| Crystal | Symmetry | Case | Theory | Remark | γ_surf [J m⁻²] | measured |
|---|---|---|---|---|---|---|
| CaAg₂GaS₄ | #121 | (100) surface plane, 6.8 Å thick film | HISS | doubtful: it includes the strain energy of another functional's geometry | 0.4 | - |
| CsLaTe₂ | #166 | (112̄0) surface plane, 14.1 Å thick film | r2SCAN+D3(BJ)-ATM | - | 0.5 | - |
| K₂CaSn₂S₄ | #12 | (100) surface plane, 13.0 Å thick film | HSE06 | - | 0.3 | - |
| KClF₂ | #166 | (112̄0) surface plane, 13.0 Å thick film | r2SCAN | - | 0.2 | - |
| HfAgGe2 | P4/nmm | (101) surface, 10.7 Å film | r2SCAN | - | 1.5 | - |
| Bi2SSe2 | Pnma | (010) surface, 8.1 Å film | r2SCAN | - | 0.3 | - |
| CaZn₃Al | #107 | (100) surface plane, 6.2 Å thick film | PBEsol | - | 1.1 | - |
| CuI₂Br | #11 | (001) surface plane, 10.3 Å thick film | HSE06 | doubtful: it includes the strain energy of another functional's geometry | 0.1 | - |
| Ti₄MoNi | #123 | (110) surface plane, 4.4 Å thick film | SevenNet-0 (machine-learned potential) | - | 1.9 | - |
| TiTaAl | #194 | (101̄0) surface plane, 3.9 Å thick film | r2SCAN+rVV10 | - | 2.7 | - |
| V₅Ge | #65 | (100) surface plane, 6.2 Å thick film | r2SCAN | - | 2.6 | - |
| Pd₃Au₂In₂Sn | #160 | (112̄0) surface plane, 6.6 Å thick film | PET-OMAD-S (machine-learned potential) | - | 1.0 | - |
| BaYCo4P4 | P4/mmm | (101) surface, 14.1 Å film | PBEsol | - | 1.4 | - |
| HfTaC₂ | #129 | (110) surface plane, 6.8 Å thick film | SG4 | doubtful: it includes the strain energy of another functional's geometry | 1.9 | - |
| Ba₄AgIn | #123 | (101) surface plane, 7.9 Å thick film | rev-vdW-DF2 | doubtful: it includes the strain energy of another functional's geometry | 0.4 | - |
| RuCoNiAl | #119 | (100) surface plane, 7.2 Å thick film | HSE06 | doubtful: it includes the strain energy of another functional's geometry | 2.1 | - |
| Rh₄Pt | #87 | (001) surface plane, 7.6 Å thick film | PBEsol | - | 2.7 | - |
| NiAu₂Zn₃ | #123 | (110) surface plane, 8.5 Å thick film | PBEsol | - | 1.2 | - |
| LiCe₂O₃H | #71 | (100) surface plane, 8.6 Å thick film | PBEsol | - | 1.2 | - |
| Heusler Co₂MnGa | - | (110) surface plane, 6.0 Å thick film | PET-OMat-S (machine-learned potential) | - | 2.1 | - |
| WMo₂Co₂ | #107 | (110) surface plane, 4.4 Å thick film | r2SCAN | doubtful: it includes the strain energy of another functional's geometry | 2.8 | - |
| CsHgInCl₆ | #149 | (112̄0) surface plane, 6.8 Å thick film | PBEsol | - | 0.1 | - |
| CuPtSb | #64 | (010) surface plane, 12.0 Å thick film | HSE06 | doubtful: it includes the strain energy of another functional's geometry | 1.0 | - |
| V | Im-3m | (10-11) surface, 10.2 Å film | MEAM (force field) | - | 2.6 | V (bcc, Im-3m): mean surface energy 2.5 J/m² |